DFT results

intermetallic Hf2AgCu (space group P4mm) | BLYP | N(E) within ~0.2 eV of EF 0.536 states/eV per atom | Fermi velocity averaged over the Fermi surface 4.836 10⁵ m/s
magnesium yttrium copper germanide Mg3Y3CuGe2 (space group P-62m), (10-10) facet, 18.6 Å film | DFT-HSE06 | N(E) within ~0.2 eV of EF 0.306 states/eV per atom
(101) intermetallic SrY4In5 surface (space group P4/mmm), 11.1 Å film | mBEEF (remark: doubtful) | N(E) within ~0.2 eV of EF 0.755 states/eV per atom
IrPtSn4 (space group P4/mmm) | DFT-PBEsol | N(E) within ~0.2 eV of EF 0.239 states/eV per atom | Voigt–Reuss–Hill shear modulus 37.60 GPa | isotropic Young's modulus in the Voigt–Reuss–Hill (VRH) scheme 102.1 GPa | elastic constant C11 169.1 GPa | elastic constant C12 99.81 GPa | elastic constant C13 90.74 GPa
intermetallic TiCoAl (space group Cmcm) | mBEEF | N(E) within ~0.2 eV of EF 0.600 states/eV per atom
intermetallic Ti4Ir2Co (space group R-3m) | BEEF-vdW | N(E) within ~0.2 eV of EF 0.869 states/eV per atom | DOS spin polarization near EF 30.27 % | largest local spin magnetic moment μ_spin 0.844 μ_B
CaMgSc2Zn4 (space group R-3m), (10-10) surface, 6.8 Å film | TASK | N(E) within ~0.2 eV of EF 0.528 states/eV per atom
intermetallic Pt4In, thin (100)-oriented layer, about 9 Å thick ({310} on the underlying cubic axes) | DFT-PBEsol | N(E) within ~0.2 eV of EF 0.910 states/eV per atom
(110) intermetallic MgScRhPd surface (space group F-43m), 11.2 Å film | vdW-DF3-opt1 | N(E) within ~0.2 eV of EF 0.518 states/eV per atom
SrMg2Ag (space group Cmcm), (001) surface, 4.2 Å film | DFT-PBEsol | N(E) within ~0.2 eV of EF 0.706 states/eV per atom
(001) intermetallic RuCo2Ni2 surface (space group C2/m), 10.6 Å film | DFT-PBEsol | N(E) within ~0.2 eV of EF 1.617 states/eV per atom | DOS spin polarization near EF -25.60 % | largest local spin magnetic moment μ_spin 1.691 μ_B
Hf2 S4 Te2 V1 (space group C2/m) | rVV10 (remark: doubtful) | N(E) within ~0.2 eV of EF 0.515 states/eV per atom